DFT results

crystal, space group, theory, distance between nearest rhodium atoms [angstrom], first-neighbor distance r(La–Rh) [angstrom], first-neighbor distance r(La–Br) [angstrom]
LaRhBr, R-3m, r2SCAN+rVV10, 2.50, 3.10, 3.12